First-principles data

TaPt2Ni (space group Pmmn) by EAM (force field) => G<sub>Hill</sub> 49.75 GPa, Hill-averaged Young's modulus 138.0 GPa, Poisson's ratio (Hill) 0.387, longitudinal wave velocity of the polycrystalline aggregate 3.877 km s⁻¹, polycrystalline transverse sound velocity 1.665 km s⁻¹, elastic-constant Debye temperature T<sub>D</sub> 229.3 K
monoclinic TlLa<sub>2</sub>NaSe<sub>2</sub>S<sub>2</sub> (space group P2/m) by PET-OMat-S (machine-learned potential) => G<sub>Hill</sub> 19.31 GPa, Hill-averaged Young's modulus 49.05 GPa, highest Γ-point phonon frequency of the simulation cell 225.3 cm-1, ΔH<sub>mix</sub> relative to NaLa<sub>2</sub>TlSe<sub>4</sub> (P2/m) and NaLa<sub>2</sub>TlS<sub>4</sub> (P2/m) 8.969 meV per atom, Poisson's ratio (Hill) 0.270, longitudinal wave velocity of the polycrystalline aggregate 3.485 km s⁻¹
melilite-type CdSr<sub>2</sub>Ge<sub>2</sub>OS<sub>6</sub> by PBEsol => G<sub>Hill</sub> 18.48 GPa, Hill-averaged Young's modulus 48.69 GPa, elastic constant C<sub>11</sub> 72.46 GPa, elastic constant C<sub>12</sub> 36.08 GPa, elastic constant C<sub>13</sub> 26.01 GPa, elastic constant C<sub>33</sub> 78.07 GPa
orthorhombic GaAl<sub>5</sub>Hf<sub>2</sub> (space group C222) by MACE-MPA-0 (machine-learned potential) => G<sub>Hill</sub> 88.06 GPa, Hill-averaged Young's modulus 210.7 GPa, highest Γ-point phonon frequency of the simulation cell 345.1 cm-1, ΔH<sub>mix</sub> relative to HfGa<sub>3</sub> (I4/mmm) and HfAl<sub>3</sub> (I4/mmm) 4.463 meV per atom, Poisson's ratio (Hill) 0.197, longitudinal wave velocity of the polycrystalline aggregate 5.802 km s⁻¹
hexagonal Zn<sub>2</sub>Rh<sub>3</sub>Sr (space group P6/mmm) by PET-OMat-S (machine-learned potential) => G<sub>Hill</sub> 53.10 GPa, Hill-averaged Young's modulus 137.6 GPa, elastic constant C<sub>11</sub> 174.1 GPa, elastic constant C<sub>12</sub> 83.73 GPa, elastic constant C<sub>13</sub> 67.25 GPa, elastic constant C<sub>33</sub> 225.3 GPa
TaV2Ge6 (space group C222) by MACE-MPA-0 (machine-learned potential) => G<sub>Hill</sub> 109.9 GPa, Hill-averaged Young's modulus 271.3 GPa, Poisson's ratio (Hill) 0.234, longitudinal wave velocity of the polycrystalline aggregate 6.045 km s⁻¹, polycrystalline transverse sound velocity 3.560 km s⁻¹, elastic-constant Debye temperature T<sub>D</sub> 473.2 K
cubic Po (polonium) (space group Pm-3m) by HSE06 (remark: doubtful: the k-mesh, or the interpolation on it, may be too coarse) => G<sub>Hill</sub> 8.38 GPa, Hill-averaged Young's modulus 23.89 GPa, elastic constant C<sub>11</sub> 90.65 GPa, elastic constant C<sub>12</sub> 34.30 GPa
cubic RhMoTaTi (space group F-43m) by PET-OMAD-S (machine-learned potential) => G<sub>Hill</sub> 93.86 GPa, Hill-averaged Young's modulus 244.6 GPa, elastic constant C<sub>11</sub> 355.0 GPa, elastic constant C<sub>12</sub> 133.1 GPa, elastic constant C<sub>44</sub> 83.91 GPa, Poisson's ratio (Hill) 0.303
TiPtCo2 (space group P21/m) by PET-OMat-S (machine-learned potential) => G<sub>Hill</sub> 76.04 GPa, Hill-averaged Young's modulus 200.1 GPa, highest Γ-point phonon frequency of the simulation cell 244.4 cm-1, Poisson's ratio (Hill) 0.316, longitudinal wave velocity of the polycrystalline aggregate 4.961 km s⁻¹, polycrystalline transverse sound velocity 2.574 km s⁻¹
monoclinic InAlScYN<sub>4</sub> (space group Cm) by SevenNet-0 (machine-learned potential) => G<sub>Hill</sub> 90.05 GPa, Hill-averaged Young's modulus 232.2 GPa, highest Γ-point phonon frequency of the simulation cell 627.6 cm-1, ΔH<sub>mix</sub> relative to YSc<sub>2</sub>InN<sub>4</sub> (C2/m) and YAl<sub>2</sub>InN<sub>4</sub> (C2/m) 17.65 meV per atom, Poisson's ratio (Hill) 0.290, longitudinal wave velocity of the polycrystalline aggregate 7.279 km s⁻¹
rhombohedral GaAg<sub>2</sub>Ca (space group R-3m) by PET-OMat-S (machine-learned potential) => G<sub>Hill</sub> 18.55 GPa, Hill-averaged Young's modulus 47.81 GPa, elastic constant C<sub>11</sub> 97.52 GPa, elastic constant C<sub>12</sub> 43.10 GPa, elastic constant C<sub>13</sub> 19.98 GPa, elastic constant C<sub>33</sub> 34.62 GPa
monoclinic CuLaSTe (space group P2<sub>1</sub>/c) by PET-MAD-S 1.6+D3(BJ) (machine-learned potential) => G<sub>Hill</sub> 32.71 GPa, Hill-averaged Young's modulus 84.46 GPa, Poisson's ratio (Hill) 0.291, longitudinal wave velocity of the polycrystalline aggregate 4.143 km s⁻¹, polycrystalline transverse sound velocity 2.249 km s⁻¹, elastic-constant Debye temperature T<sub>D</sub> 261.8 K
Ba3CaTeSe3 (space group Amm2) by PET-MAD-S 1.6 (machine-learned potential) => G<sub>Hill</sub> 23.68 GPa, Hill-averaged Young's modulus 59.17 GPa, highest Γ-point phonon frequency of the simulation cell 183.7 cm-1, ΔH<sub>mix</sub> relative to Ba<sub>3</sub>CaSe<sub>4</sub> (Cmmm) and Ba<sub>3</sub>CaTe<sub>4</sub> (Cmmm) 5.209 meV per atom, Poisson's ratio (Hill) 0.249, longitudinal wave velocity of the polycrystalline aggregate 3.853 km s⁻¹
monoclinic RhSeI (space group P2<sub>1</sub>/m) by SevenNet-0+D3(BJ) (machine-learned potential) (remark: doubtful: it relaxed to a cell whose proportions differ from the given one's by over 8%) => G<sub>Hill</sub> 9.82 GPa, Hill-averaged Young's modulus 25.46 GPa, Poisson's ratio (Hill) 0.296
orthorhombic IrCa<sub>2</sub>O<sub>4</sub> (space group Cmmm) by SevenNet-0 (machine-learned potential) => G<sub>Hill</sub> 40.62 GPa, Hill-averaged Young's modulus 106.3 GPa, Poisson's ratio (Hill) 0.309, longitudinal wave velocity of the polycrystalline aggregate 5.191 km s⁻¹, polycrystalline transverse sound velocity 2.731 km s⁻¹, elastic-constant Debye temperature T<sub>D</sub> 371.6 K
orthorhombic Pd<sub>2</sub>NiCo<sub>2</sub>Si<sub>10</sub> (space group Immm) by PET-OMat-S (machine-learned potential) => G<sub>Hill</sub> 32.50 GPa, Hill-averaged Young's modulus 90.64 GPa, highest Γ-point phonon frequency of the simulation cell 374.7 cm-1, ΔH<sub>mix</sub> relative to Co<sub>2</sub>Ni<sub>3</sub>Si<sub>10</sub> (Immm) and Co<sub>2</sub>Pd<sub>3</sub>Si<sub>10</sub> (Immm) 0.636 meV per atom, Poisson's ratio (Hill) 0.394, longitudinal wave velocity of the polycrystalline aggregate 5.954 km s⁻¹
tetragonal Mg<sub>3</sub>Ba<sub>4</sub> (space group I4/mmm) by MACE-MPA-0 (machine-learned potential) => G<sub>Hill</sub> 8.52 GPa, Hill-averaged Young's modulus 21.58 GPa, elastic constant C<sub>11</sub> 25.70 GPa, elastic constant C<sub>12</sub> 8.76 GPa, elastic constant C<sub>13</sub> 12.70 GPa, elastic constant C<sub>33</sub> 19.03 GPa
tetragonal ZnCaSrN<sub>2</sub> (space group I4mm) by r²SCAN => G<sub>Hill</sub> 41.17 GPa, Hill-averaged Young's modulus 105.2 GPa, elastic constant C<sub>11</sub> 138.6 GPa, elastic constant C<sub>12</sub> 32.26 GPa, elastic constant C<sub>13</sub> 43.73 GPa, elastic constant C<sub>33</sub> 205.3 GPa
trigonal NiCo<sub>4</sub>Fe (space group P3m1) by MEAM (force field) => G<sub>Hill</sub> 84.49 GPa, Hill-averaged Young's modulus 222.9 GPa, elastic constant C<sub>11</sub> 318.9 GPa, elastic constant C<sub>12</sub> 149.8 GPa, elastic constant C<sub>13</sub> 138.0 GPa, elastic constant C<sub>33</sub> 360.3 GPa
orthorhombic Zn<sub>3</sub>CdS<sub>2</sub>Se<sub>2</sub> (space group Amm2) by PET-OMat-S (machine-learned potential) => G<sub>Hill</sub> 25.45 GPa, Hill-averaged Young's modulus 66.47 GPa, Poisson's ratio (Hill) 0.306
La4Co3PdGe4N4 (space group I-42m) by PET-OMat-S (machine-learned potential) => G<sub>Hill</sub> 61.92 GPa, Hill-averaged Young's modulus 159.3 GPa, highest Γ-point phonon frequency of the simulation cell 568.0 cm-1, ΔH<sub>mix</sub> relative to LaPdGeN (P4/nmm) and LaCoGeN (P4/nmm) 3.729 meV per atom, Poisson's ratio (Hill) 0.286, longitudinal wave velocity of the polycrystalline aggregate 5.263 km s⁻¹
InGa4PN3Sb (space group Cm) by PET-OMat-S (machine-learned potential) => G<sub>Hill</sub> 41.13 GPa, Hill-averaged Young's modulus 104.3 GPa, highest Γ-point phonon frequency of the simulation cell 589.8 cm-1, Poisson's ratio (Hill) 0.269, longitudinal wave velocity of the polycrystalline aggregate 4.772 km s⁻¹, polycrystalline transverse sound velocity 2.685 km s⁻¹
CdZnTe2 (space group I-42d) by PBEsol => G<sub>Hill</sub> 18.48 GPa, Hill-averaged Young's modulus 48.86 GPa, elastic constant C<sub>11</sub> 61.95 GPa, elastic constant C<sub>12</sub> 38.29 GPa, elastic constant C<sub>13</sub> 37.87 GPa, elastic constant C<sub>33</sub> 60.00 GPa
monoclinic NaCu<sub>3</sub>ZrTeSeS<sub>2</sub> (space group Cm) by SevenNet-l3i5 (machine-learned potential) => G<sub>Hill</sub> 16.84 GPa, Hill-averaged Young's modulus 43.87 GPa, highest Γ-point phonon frequency of the simulation cell 384.0 cm-1, Poisson's ratio (Hill) 0.302, longitudinal wave velocity of the polycrystalline aggregate 3.568 km s⁻¹, polycrystalline transverse sound velocity 1.899 km s⁻¹